LAK on r2SCAN geometries predicts that a Ga atom (bonded to 4 O at 1.84 to 1.88 Å) in InGaZnO4 quenched into the amorphous state at 3 K ps⁻¹ (defect-free quenched configuration #2) (remark: such values missed their lab check; a learned potential made the glass) has a ⁷¹Ga quadrupole coupling constant (C_Q) of -13.3 MHz.